Calculations on AlSi12C12NH (P3m1) with r²SCAN+rVV10 yield a density ρ of 3.12 g/cm³, an energy above the convex hull of competing phases of 17 meV atom⁻¹ and an E_coh of 6.37 eV/atom. With r²SCAN+rVV10, we obtain for BeTh4Zr2Cl12 (P-1) a density ρ of 4.89 g/cm³, an energy above the convex hull of competing phases of 75 meV atom⁻¹ and an E_coh of 4.99 eV/atom.